DFT results

DD-PBE0 on HSE06 geometries run on baddeleyite-type HfO2, Co interstitial, charge +2, spin 1/2, about Ci symmetry, nucleus: Co with 4 O at 1.87 to 1.89 Å and 2 Hf at 2.53 Å, part of the defect and with the most spin (remark: not checked against measurements) finished: quadrupole coupling eQVzz/h of ⁵⁹Co = 68.8 MHz